DFT results

DFT-r2SCAN run on additional H atom in a-Ru80P20, in one cell, at the highest saddle of the easiest endless path, with nearby atoms Ru 1.74, Ru 1.76, Ru 1.83, Ru 2.10, Ru 2.21 Å away (remark: a learned potential made the glass) finished: imaginary vibrational frequency of H in the fixed host (lowest of three modes) = 544 cm⁻¹, vibrational frequency of H in the fixed host (middle of three modes) = 1228 cm⁻¹, vibrational frequency of H in the fixed host (highest of three modes) = 1514 cm⁻¹
DFT-r2SCAN run on additional H atom in a-TaC, in one cell, at the highest saddle of the easiest endless path, with nearby atoms C 1.41, Ta 1.94, Ta 1.95, Ta 2.36 Å away (remark: a learned potential made the glass) finished: imaginary vibrational frequency of H in the fixed host (lowest of three modes) = 776 cm⁻¹, vibrational frequency of H in the fixed host (middle of three modes) = 768 cm⁻¹, vibrational frequency of H in the fixed host (highest of three modes) = 1660 cm⁻¹